First-principles data

Compound, Symmetry, Functional, Theoretical band gap Eg [eV]
PuP2O6F2, C2/m, hybrid DFT (HSE06), 3.0
Rb2U2VS6, C2/m, hybrid DFT (HSE06), 1.7
PdH2S4O14, P21/c, hybrid DFT (HSE06), 3.4
PbNbS2, P63/mmc, hybrid DFT (HSE06), 0.0
Sr3Zn4Ga2, C2/m, DFT (r2SCAN), 0.0
Tl3Mn2Br2Cl5, I4/mmm, hybrid DFT (HSE06), 4.5
LiBF4·H2O, Pnna, hybrid DFT (HSE06), 9.4
Sr2CuTaO6, Fm-3m, hybrid DFT (HSE06), 2.5
Cs6CaF8, R-3, DFT (r2SCAN), 6.2
half-Heusler YNiSb, -, hybrid DFT (HSE06), 0.4
CaPd6Pt6, Immm, DFT (r2SCAN), 0.0
CaMnSb3, Pbcm, DFT (r2SCAN), 0.0
RhPd6Ag, C2/m, hybrid DFT (HSE06), 0.0
K4NpS5, I4/m, r2SCAN+rVV10, 0.7
C4H8AgN3S, P21/m, hybrid DFT (HSE06), 4.7
TlNbV2O8, Pnma, hybrid DFT (HSE06), 3.6